1. fourfold-coordinated vacancy in HfO2 at Δμ(O) = −4.5 eV: r2SCAN (Freysoldt) (remark: Fermi level 2 eV below the conduction edge) defect formation energy (DFE) 1.90 eV